Simulation summary

Task: estimate the HSE06 on r2SCAN geometries result for Ru interstitial in a-In2O3 (+4 charge state, average over supercells) (remark: not checked against measurements; a learned potential made the glass; charge or spin leaves the guest in some cells; an electronic state is unsure; a saddle is unconfirmed; a lower path may be missing).
Answer: diffusion barrier for 10 Å of travel starting at the global-minimum site 5.29 eV

Q: What does r2SCAN+rVV10 give for (Ca, Zr)-codoped w-AlN with Ca on 8.33% and Zr on 8.33% of cation sites ((0001)-oriented film at 0% biaxial strain, single Al40Ca4Zr4N48 special quasirandom structure)?
A: The mean Born effective charge of Al, ⊥ c is 2.58 e, the average cc component of the Born effective charge tensor of Al is 2.72 e, the mean Born effective charge of Ca, ⊥ c is 2.16 e, the average cc component of the Born effective charge tensor of Ca is 2.34 e, the mean Born effective charge of Zr, ⊥ c is 3.84 e and the average cc component of the Born effective charge tensor of Zr is 4.22 e.

Q: What does RPA@PBEsol//r2SCAN+rVV10 give for RuO4 adsorbed on fluorinated monoclinic HfO2(-111), with 18.3 F per nm² (coverage 0.76 per nm², intact) (remark: not checked against measurements; the surface is metastable, as it has a lower form; a bond of the surface opens)?
A: The ΔE_ads (negative means binding) is -0.59 eV.

Task: estimate the one-shot HSE06 on r2SCAN+rVV10 orbitals and geometries result for a free-standing (100) film of 4 cation layers cut from body-centred tetragonal (P42/mnm) ZnO (indexing cell: 5.5 × 5.5 × 3.3 Å, adsorbates: none) (remark: not checked against measurements; the k-mesh can miss a band edge).
Answer: depth of the bulk conduction band minimum below the mean vacuum level of the two faces 4.54 eV

Q: What does LAK on r2SCAN geometries give for an O atom (bonded to 1 Ga and 3 Zn; 2.89 Å from the defect) at an O vacancy (charge 0; the missing O was bonded to 3 Ga; nearest metals Ga at 1.5 Å, Ga at 1.7 Å, Ga at 2.7 Å, Zn at 3.1 Å and Zn at 3.2 Å) in a-Ga-Zn-O (cation ratio Ga:Zn = 1:1) (remark: such values missed their lab check; a learned potential made the glass)?
A: The ¹⁷O quadrupolar coupling constant C_Q is 2.60 MHz.

Q: What does rev-vdW-DF2 give for the bond-breaking step that turns adsorbed RhF3 into adsorbed RhF2 plus fluorine adatom on Al/Rh-terminated RhAl(110)?
A: The length of the breaking Rh-F bond in the transition state is 2.15 Å, the ν_imag of the transition state (magnitude, slab frozen) is 60 cm^-1, the Bader charge on the adsorbate in the transition state (net) is -1.65 e and the zero-point vibrational energy correction to the forward reaction barrier is -0.03 eV.

Q: What does PBEsol on rescaled r2SCAN geometries give for O trapped at a vacancy in W in Pm-3n (the lowest of the inequivalent W sites) (remark: not checked against measurements)?
A: The log10 of the vacancy concentration per host atom required to trap 50% of the O at 100 °C is -23.2, the log10 of the vacancy concentration per host atom required to trap 50% of the O at 400 °C is -13.1 and the log10 of the vacancy concentration per host atom required to trap 50% of the O at 800 °C is -8.4.

Q: What does PBE0-D3(BJ)//ωB97X-D3(BJ) give for the gas-phase dissociative electron attachment e⁻ + Nb(NEt2)3 → Nb(NEt2)2 + NEt2⁻ (remark: not checked against measurements)?
A: The thermochemical threshold Eth(0 K) is 2.54 eV.

Task: estimate the DD-PBE0 result for Au substituting for Si at the Σ7 (321)[-111] symmetric tilt grain boundary in diamond-cubic Si (q = 0, 1 solute atom per 1.66 nm²) (remark: not checked against measurements).
Answer: energy change on moving the solute from a substitutional site in bulk Si to the most stable segregation site -1.02 eV

Task: estimate the DFT (r2SCAN) result for CsCl-type OsAl(110) roughened by 0.5 monolayer of its own atoms on random lattice sites (mean of 2 samples, 102 Å² surface cell) (remark: not checked against measurements; the bare face reconstructs in this cell).
Answer: fraction of reflected electrons with conserved in-plane wavevector 0.41 and fraction of electron reflection that is interband 0.45

Task: estimate the r2SCAN+rVV10//rev-vdW-DF2 result for the reaction Ti(N(CH3)2)2Cl2* + H* → Ti(N(CH3)2)2Cl* + HCl* on Al-terminated Al3Ti(110) (remark: this method puts whole depositions too far uphill).
Answer: energy of reaction with all species adsorbed separately 1.57 eV

Q: What does hybrid DFT (HSE06) give for Al incorporated on the La sublattice paired with a native O interstitial in A-La2O3 (energetically preferred configuration in each charge state) (remark: the supercell may bias an open shell's anisotropy; not checked against measurements)?
A: The formation enthalpy change ΔHf of the defect (q = +1, EF = E_VBM) at -1.5% hydrostatic volumetric strain is 29 meV, the formation enthalpy change ΔHf of the defect (q = +1, EF = E_VBM) at +1.5% hydrostatic volumetric strain is -53 meV, the formation energy at -2% (001) biaxial strain relative to the unstrained crystal, charge state +1, Fermi level at the valence band maximum is -392 meV, the E_form(ε = -1%) − E_form(ε = 0), uniaxial σ ∥ [100], q = +1, EF = EV, lowest-energy orientation is -42 meV and the E_form(ε = +1%) − E_form(ε = 0), uniaxial σ ∥ [100], q = +1, EF = EV, lowest-energy orientation is -38 meV.

Task: estimate the r2SCAN + a Boltzmann size-effect model result for Cu2Sb in P4/nmm ((101) top surface, current along [010], single crystal with fully diffuse surfaces) (remark: not checked against measurements; its bulk resistivity comes from a calculation that missed its lab check).
Answer: square-wire resistivity at 295 K and 5 nm linewidth 29.4 μΩ·cm, square-wire resistivity at 295 K and 10 nm linewidth 19.0 μΩ·cm and square-wire resistivity at 295 K and 20 nm linewidth 13.6 μΩ·cm

Task: estimate the RPBE//rev-vdW-DF2 result for rhombohedral Nb3I8 in R-3m (remark: not checked against measurements; open d shells are described poorly without a U).
Answer: ΔGf(200 °C) from Nb(s) and I2(g, 1 bar), harmonic approximation -0.165 eV per atom, ΔGf(300 °C) from Nb(s) and I2(g, 1 bar), harmonic approximation -0.102 eV per atom and ΔGf(400 °C) from Nb(s) and I2(g, 1 bar), harmonic approximation -0.040 eV per atom

Q: What does DD-PBE0 on HSE06 geometries give for Ti on Ga's site in wurtzite GaN in P63mc (charge 0, spin 1/2, about Cs symmetry, nucleus: Ga with 4 N at 1.94 to 1.96 Å, 3.16 Å from the atom with the most spin, mean of 2 alike) (remark: the isotropic part lacks core polarization)?
A: The gallium-69 contact hyperfine constant is 68.9 MHz and the axial hyperfine coupling constant b of ⁶⁹Ga (with A∥ = a + 2b) is 1.95 MHz.

Q: What does transition-state theory with Eckart tunneling on PBE0-D3(BJ)//ωB97X-D3(BJ) give for the gas-phase abstraction HfI4 + SiH3 → HfI3 + SiH3I (remark: not checked against measurements; a lower saddle may exist; strong spin-orbit coupling is left out)?
A: The log₁₀[k∞(100 °C)/(cm³ molec⁻¹ s⁻¹)] is -18.5, the log₁₀[k∞(200 °C)/(cm³ molec⁻¹ s⁻¹)] is -17.5, the log₁₀[k∞(300 °C)/(cm³ molec⁻¹ s⁻¹)] is -16.8 and the log₁₀[k∞(400 °C)/(cm³ molec⁻¹ s⁻¹)] is -16.4.

Q: What does DFT (r2SCAN) give for a Ga atom (neighbours O at 1.81, 1.81 and 1.89 Å; nearest metal Ga at 2.94 Å; 1.81 Å from the defect) with the most spin in its sphere at an O vacancy (charge +1; the missing O was bonded to 1 In and 2 Ga; nearest metals In at 1.8 Å, Ga at 1.8 Å, Ga at 2.8 Å, Ga at 3.2 Å and Zn at 3.6 Å) in low-density a-InGaZnO4 (ρ = 4.75 g/cm³) (remark: not checked against measurements; a learned potential made the glass; this method's Ga and In couplings were 30 to 70% too small in two measured radicals; the isotropic part lacks core polarization; this form is never the stable one in HSE06)?
A: The ⁶⁹Ga isotropic hyperfine coupling constant is 1219 MHz, the smallest-magnitude principal value of the ⁶⁹Ga hyperfine tensor is 1158 MHz, the ⁶⁹Ga hyperfine principal value (intermediate in magnitude) is 1160 MHz and the gallium-69 principal hyperfine parameter A of largest magnitude is 1337 MHz.

Q: What does transition-state theory on r2SCAN+rVV10 give for TaCl5 adsorbed on clean Cu(111) (0.88 nm² supercell)?
A: The activation energy of non-dissociative desorption at 250 °C (Arrhenius) is 1.50 eV, the log10 of the prefactor of molecular desorption in s⁻¹ at 250 °C is 16.6, the lg(k_des/s⁻¹), molecular desorption, T = 150 °C is -1.3, the lg(k_des/s⁻¹), molecular desorption, T = 250 °C is 2.1, the lg(k_des/s⁻¹), molecular desorption, T = 350 °C is 4.4 and the lg(k_des/s⁻¹), molecular desorption, T = 450 °C is 6.1.

Task: estimate the PBEsol on r2SCAN geometries result for an O vacancy (1.8 Å into the amorphous HfO2 from the electrode's outer plane; nearest its centre are Al at 1.7 Å, Hf at 2.1 Å and Hf at 2.2 Å) in a stack of Ti3AlC(001)/a-HfO2/Ti3AlC(001) stack (remark: atoms' shifts narrowly missed their lab check; one small model of the interface; the stack's own moments are left out).
Answer: change in initial-state Hf 4f binding energy caused by the defect at one atom 3.5 Å from its centre -0.07 eV, change in initial-state O 1s binding energy caused by the defect at one atom 3.6 Å from its centre -0.03 eV, change in initial-state Ti 2p binding energy caused by the defect at one atom 3.7 Å from its centre 0.04 eV, change in initial-state Hf 4f binding energy caused by the defect at one atom 3.8 Å from its centre 0.04 eV and change in initial-state O 1s binding energy caused by the defect at one atom 3.9 Å from its centre 0.03 eV

Task: estimate the DFT (r2SCAN) result for V_O defect in the interface region of Al2O3 on GaN(0001) (depth 0.8 Å in a-Al2O3 from interface 1 with the Ga face (0001) of GaN) (remark: one site in one model; a metastable level in HSE06; the same calculation in HSE06 missed its lab check).
Answer: (+1/0) charge transition level above the VBM of GaN 1.30 eV

Q: What does r2SCAN + T-matrix and Boltzmann transport give for B incorporated on the Ga sublattice in alpha-Ga2O3 (neutral charge state, relaxed off-site B, defect density 1e20 cm^-3) (remark: this method missed its lab check; the change in the bonds probably reaches beyond the atoms calculated)?
A: The mean rate of pure mass-difference scattering of phonons by defects at 1.5 THz is 0.16 ns⁻¹, the mean rate of pure mass-difference scattering of phonons by defects at 2 THz is 0.49 ns⁻¹, the mean rate of pure mass-difference scattering of phonons by defects at 3 THz is 2.5 ns⁻¹, the mean rate of pure mass-difference scattering of phonons by defects at 4 THz is 11 ns⁻¹, the mean rate of pure mass-difference scattering of phonons by defects at 6 THz is 50 ns⁻¹ and the mean rate of pure mass-difference scattering of phonons by defects at 8 THz is 61 ns⁻¹.

Q: What does transition-state theory on rev-vdW-DF2//r2SCAN+rVV10 give for the reaction O-H* + Ru(EtCp)2 → O-Ru(EtCp)* + EtCpH (Ru(EtCp)2 = bis(ethylcyclopentadienyl)ruthenium) at a full inhibitor layer of methanesulfonic acid (bound by MeSO3H + OH* → CH3SO3* + H2O; 3.4 per nm²) on OH-terminated amorphous SiO2 (4.1 OH nm⁻²) (in-plane cell area 1.45 nm², pressure of the gas 10 Pa) (remark: not checked against measurements; a spectator ligand has slipped on or left its metal; one patch of a glass that a learned potential made; the slab has a lower form; with estimated vibrations)?
A: The log10 of the site-normalized net reaction rate in s⁻¹ at 150 °C, with competing channels neglected is -39.4, the log10 of the site-normalized net reaction rate in s⁻¹ at 250 °C, with competing channels neglected is -32.5 and the log10 of the site-normalized net reaction rate in s⁻¹ at 350 °C, with competing channels neglected is -27.7.

Task: estimate the PW6B95-D3(BJ)//ωB97X-D3(BJ) result for the homogeneous gas-phase protolytic reaction between NbI5 and HCl producing NbClI4 and HI (remark: the same calculation in ωB97M-V missed its lab check on activation energies).
Answer: singlet TS enthalpy relative to isolated reactants (T = 298 K) 13.3 kJ mol⁻¹

Task: estimate the DLPNO-CCSD(T)/CBS//B3LYP-D4 plus ωB97M-V/SMD solvation with no outer waters result for ligand substitution in water ([Ag(H2O)5]⁺ + C3H2O4²⁻ ⇄ [Ag(C3H2O4)(H2O)2]⁻ + 3 H2O) (ligand, in any protonation state: malonate) (remark: the same calculation in ωB97M-V/SMD missed its lab check; the method's mean absolute error on like measurements is 9.5 log units; a structure keeps a stray imaginary mode).
Answer: log10 K_assoc at T = 25 °C 8.5

Task: estimate the HSE06 on r2SCAN+rVV10 geometries result for ZrO2 in the centrosymmetric, antipolar orthorhombic Pbca structure (in-plane cell vectors of the polar phase's (001) plane scaled by 0% biaxial strain, own orientation of lowest energy) (remark: not checked against measurements).
Answer: energy difference from the polar Pca2_1 film, E − E_film(Pca2_1) -6.4 meV per formula unit

Q: What does DFT (r2SCAN) give for B substituting for Si at the coincidence interface of tetragonal WSi2(110) with Si-terminated 3C-SiC(111) (solute coverage 1 atom per 0.71 nm², 4:9 coincidence cell, 0.2° rotation, SiC strained -1.7% and -2.5%) (remark: this method missed its lab check; an idealized interface, with no sites tried inside the SiC)?
A: The solute-induced change in the work of separation per solute atom in the Rice-Wang model, solute on the WSi2 side after fracture (negative = embrittling) is -0.08 eV and the solute-induced change in the work of separation per unit area, with the solute left on the WSi2 fracture surface is -0.02 J m⁻².

Q: What does ωB97M-V//ωB97X-D3(BJ) give for the gas-phase dissociative ionization e⁻ + Zn(SiMe3) → Zn + SiMe3⁺ + 2 e⁻ (remark: not checked against measurements)?
A: The thermochemical threshold Eth(0 K) is 6.65 eV.

Q: What does rev-vdW-DF2 give for a pair of identically oriented GaS monolayers stacked as AbbA BccB (stacking listed bottom to top, anions in uppercase, symmetric dual-gate doping, electronic temperature 300 K, fixed atomic positions) (remark: not checked against measurements; rough if the carriers fill a light pocket)?
A: The Fermi level relative to the valence band maximum at a hole density of 3×10¹³ cm⁻² is 31 meV, the Fermi level relative to the valence band maximum at a hole density of 1×10¹³ cm⁻² is 64 meV, the Fermi level relative to the valence band maximum at a hole density of 0.3×10¹³ cm⁻² is 96 meV, the EF − E_CBM at an electron doping of 0.3×10¹³ cm⁻² is -33 meV, the EF − E_CBM at an electron doping of 1×10¹³ cm⁻² is 7 meV and the EF − E_CBM at an electron doping of 3×10¹³ cm⁻² is 60 meV.

Q: What does rev-vdW-DF2 give for WCl5/O-terminated TiN(111), the O filling every site of the would-be next N layer (molecular adsorbate, areal density 1.08 nm⁻²) (remark: not checked against measurements; an idealized termination; at best metastable, as a reacted form is lower in r2SCAN+rVV10)?
A: The ΔE_ads (negative means binding) is -0.47 eV.

Q: What does r2SCAN+rVV10 give for rutile TiO2 with 1 Mg for Ti and 1 O vacancy in 8 formula units (lowest arrangement found, (110) film at 0% biaxial strain, space group Cm) (remark: not checked against measurements; for one orientation of the dopants)?
A: The average bond length at the Mg sites is 1.989 Å, the minimum Mg bond distance d_min is 1.973 Å, the ECoN(Mg) is 5, the largest magnesium shift from the ideal position is 0.14 Å, the average bond length at the Ti sites is 1.931 Å and the minimum Ti bond distance d_min is 1.745 Å.

Q: What does LDA on r2SCAN+rVV10 geometries give for an isolated slab with 8 metal-atom layers built from bulk ferroelectric Pca21 Hf0.5Zr0.5O2 in the (011) orientation (polarization along c, alternating Hf and Zr planes, 1 F⁻ adsorbed on the positive surface and as many H⁺ on the negative surface per 37 Å² cell) (remark: not checked against measurements; rough, as the bare film leaves this phase)?
A: The E(products) − E(reactants) per pair of charges put on the faces when the bare slab takes up HF is -1.849 eV.

Task: estimate the RPBE + Boltzmann transport with electron-phonon scattering result for rhombohedral Ni2LaSi in R-3m (remark: the same calculation in r2SCAN missed its lab check).
Answer: ρa(295 K), phonon-limited 14.1 μΩ·cm, c-axis phonon-limited resistivity at 295 K 51.8 μΩ·cm, phonon-limited resistivity 3/Tr(σ) at 295 K 18.6 μΩ·cm and electron mean free path at 295 K, ρλ/ρph 5.93 nm